Calculated properties

[r²SCAN+rVV10] 1T-PtTe2(0001) on a TiO2(101) (I41/amd) substrate: shortest distance across = 3.01 Å, interface dipole = -0.71 eV
[r²SCAN+rVV10] Pbcn MgTe2O5(001) on C2/c SrSiO3(11-1): work of separation = 0.61 J/m², shortest distance across = 2.02 Å, interface dipole = -0.45 eV
[r²SCAN+rVV10] ZrO2(100) (polar orthorhombic hafnia type)/TiN(001) interface: spacing = 1.88 Å
[r²SCAN+rVV10] hexagonal MgTe(10-10) on a rhombohedral LaCuO2(01-12) substrate: work of separation = 0.68 J/m², shortest distance across = 1.96 Å, interface dipole = 1.50 eV
[r²SCAN+rVV10] X1-La2SiO5(010) on a cubic TaC(100) substrate (remark: this method missed its lab check): static permittivity of the film's bulk crystal along the normal = 14.5, electronic permittivity of the film's bulk crystal along the normal = 3.65
[r²SCAN with HSE06 band edges] BeCu on AlN(0001) (remark: this method failed its lab check): electron barrier = 2.73 eV, hole barrier = 2.88 eV
[r²SCAN+rVV10] orthorhombic Ge2ON2(110) on a perovskite YScO3(110) substrate: work of separation = 2.28 J/m², shortest distance across = 1.75 Å, interface dipole = 0.83 eV
[r²SCAN with HSE06 band edges] Pb on GaSb(001) (remark: this method failed a lab check: a barrier's change between two contacts on one III–V crystal; this method failed a lab check: a barrier's change between two nitrides or other such compounds on Si or Ge): electron barrier = 0.54 eV, hole barrier = 0.00 eV
[r²SCAN+rVV10] hexagonal MoS2(0001) on an orthorhombic AlInN2(010) [wurtzite (10-10)] substrate: work of separation = 0.70 J/m², shortest distance across = 2.78 Å, interface dipole = -0.15 eV
[r²SCAN+rVV10 with HSE06 band edges] C2/m HgCdO2(100) on Pnnm RuAs2(010): valence offset (film less substrate) = -0.89 eV, conduction offset (film less substrate) = -0.03 eV
[HSE06 + SOC] AlN/Al0.125Ga0.875N on AlN(0001): electron barrier from the first layer into the second = -1.284 eV, computed first layer's gap = 5.636 eV, computed second layer's gap = 3.584 eV
[r²SCAN+rVV10] M′-fergusonite-type YTaO4(−111)/Cd(0001) interface: spacing = 2.54 Å